First-principles data

MnRh4(121) surface (I4/m) by DFT-r2SCAN => surface energy 2.06 J/m2
ordered Sc0.5Al0.5N (Pna21) by DFT-r2SCAN => shear modulus 67 GPa, Young's modulus 178 GPa